PBE predicts that CrCoNi2B4 (Pm) has a mean distance between the chromium site and the 7 closest atoms of 2.151 Å.